Computed values

- titanium diselenide (TiSe2), sheet: PBEsol DOS within ~0.2 eV of EF 0.312 states/eV per atom